Calculated properties

TiSi2 [Cmcm], N trapped at a vacancy of Si, the lowest of the inequivalent Si sites by RPBE on rescaled r2SCAN geometries (remark: not checked against measurements) → log10 of the vacancies per host atom needed to trap half of the N (100 °C) -7.8, log10 of the vacancies per host atom needed to trap half of the N (400 °C) -4.5, log10 of the vacancies per host atom needed to trap half of the N (800 °C) -3.0